Calculations on ZnInAsTe [R3m] with HSE06 hybrid DFT yield a computed minimum vertical gap between the valence and conduction bands of 0.88 eV. Calculations on Sc5Sb4S [I4/mmm, tetragonal] with r2SCAN meta-GGA yield a second-largest principal plasma energy ħω_p as a fraction of the largest of 1, a flat-surface absorptance averaged over the solar spectrum of 57 %, a light transmittance τv of a layer of thickness 10 nm under daylight illumination of 31 %, a plasmonic FOM (−Re ε/Im ε) at 633 nm of 0.00, a reflectance at 633 nm of 42 % and a reflectance contrast between polarisations at 633 nm of 0 points. With perturbation theory (r2SCAN), we obtain for BeGeAs2 [I-42d] a high-frequency dielectric constant ε∞ used in the AMSET calculation of 11.2. Calculations on NaPrPb [Pnma] with r2SCAN meta-GGA yield a mean atomic volume of 30.8 Å^3/atom. With HSE06+D3, we obtain for In2GeS [I-42d, tetragonal] a mean atomic volume of 26.7 Å^3/atom. Calculations on a (100) slab of Li2BaGeTe4 [I-42m, tetragonal] with r2SCAN meta-GGA yield a specific surface energy of 0.33 J m-2. Calculations on LaHf2F11 [Ibam, orthorhombic] with r2SCAN+rVV10 yield a mean atomic volume of 15.4 Å^3/atom. Calculations on Hf2InN [P63/mmc] with r2SCAN meta-GGA yield a mass density of 12.07 g/cm³, a formation energy with respect to competing phases of -27 meV/atom, a cohesive energy of the solid of 6.17 eV/atom and an electronic DOS g(EF) of 0.36 per eV per atom. Calculations on Cs2NaSbBr6 [Fm-3m, cubic] with r2SCAN+rVV10 yield a compression modulus of 20 GPa. With r2SCAN, harmonic, we obtain for Ni4AlSi3 [R3] a maximum phonon energy ħω_max (r²SCAN) of 415 1/cm, a lowest cell-doubling phonon frequency (r2SCAN, negative if imaginary) of 105 1/cm, a ratio of upper to lower edge energy of the lowest-energy phonon gap with the r2SCAN meta-GGA (taken as 1 if gapless) of 1.07 and a harmonic vibrational heat capacity per unit volume at 298 K calculated with r2SCAN of 3.227 MJ/(m³·K). Calculations on CuBeGaSe3 [Cc, monoclinic] with r2SCAN meta-GGA yield a computed energy band gap of 1.03 eV. Calculations on ZrTiIr [I4mm, tetragonal] with r2SCAN meta-GGA yield a mean atomic volume of 17.3 Å^3/atom. Calculations on HgGe(PO4)2 [C2/m, monoclinic] with HSE06 hybrid DFT yield a computed minimum vertical gap between the valence and conduction bands of 4.69 eV, a mass density of 4.95 g/cm³ and a formation energy with respect to competing phases of -11 meV/atom. Calculations on FeCoB [Fmmm, orthorhombic] with r2SCAN meta-GGA yield a modulus of elasticity in shear of 148 GPa and an elastic modulus of 374 GPa. With r2SCAN meta-GGA, we obtain for HfCrB4 [Cmmm, orthorhombic] a maximum atomic magnetic moment μ_max of 1.20 μB, a magnetic polarization J of 0.00 T, an absolute value of the spin polarization at EF of 0.00 % and an E(lowest non-FM order) − E(FM) of -14 meV per magnetic atom. With r2SCAN, for the best-conducting or the mean polarisation, we obtain for TiTa3C4 [Pm-3m] (wavelength: 1240, thickness: 10) (remark: above a zero of ε1 at 2.27 eV that is too damped to count) a lowest plasmon energy ħω_p (highest-conductivity or averaged polarization) of 23.75 eV. Calculations on a (110) slab of PtZnGe [F-43m, cubic] with r2SCAN meta-GGA yield a WF of 4.62 eV. With Slack's formula on r2SCAN's elastic constants, we obtain for RhSnS [P2_1/c, monoclinic] a κL (Slack, 300 K) of 11.4 W/mK. With r2SCAN+rVV10, we obtain for CuInGeS4 [I-4, tetragonal] a mean atomic volume of 21.9 Å^3/atom. Calculations on Gd3As2Te [P-3m1] with r2SCAN meta-GGA yield a compression modulus of 72 GPa. With perturbation theory (r2SCAN), we obtain for ordered Mg0.75Zn0.25S [P-43m, cubic] a high-frequency dielectric constant ε∞ used in the AMSET calculation of 4.1. With r2SCAN meta-GGA, we obtain for Ca4Au [C2/m, monoclinic] a formation energy per atom of -0.39 eV/atom. Calculations on CuBTeSe [Cc, monoclinic] with r2SCAN meta-GGA yield an ε_elec from r2SCAN of 10.15. Calculations on a (101) slab of SrPd2Zn2 [I4/mmm, tetragonal] with r2SCAN meta-GGA yield a WF of 3.12 eV. With r2SCAN, with independent particles, we obtain for L12 FeNi3 [Pm-3m, cubic] an imaginary part of the film's refractive index at 365 nm of 3.48 and a refractive index n of the film at 365 nm of 1.57. Calculations on TaGe [Pnma] with PBEsol with the coupling to phonons yield a γ of 8.14 mJ/(mol K²). With r2SCAN meta-GGA, we obtain for a (0001) slab of CaIn10O16 [R3m, rhombohedral] a specific surface energy of 0.83 J m-2. With r2SCAN+rVV10 with the gap of HSE06, with independent particles, we obtain for VTe (vanadium monotelluride) [P4/nmm, tetragonal] an imaginary part of the film's refractive index at 193 nm of 1.86 and a refractive index n of the film at 193 nm of 1.39. Calculations on Fe2CoAl [P4/nmm, tetragonal] with r2SCAN meta-GGA yield a maximum atomic magnetic moment μ_max of 2.79 μB, a magnetic polarization J of 1.55 T, an absolute value of the spin polarization at EF of 20 % and an E(lowest non-FM order) − E(FM) of 112 meV per magnetic atom. With r2SCAN meta-GGA, we obtain for Sc3ZrN3 [I-43m] a compression modulus of 165 GPa. With r2SCAN meta-GGA, we obtain for BaSb2O6 (barium antimonate) [P-31m, trigonal] a compression modulus of 96 GPa. With r2SCAN+rVV10, we obtain for orthorhombic indium vanadate a formation energy per atom of -2.31 eV/atom.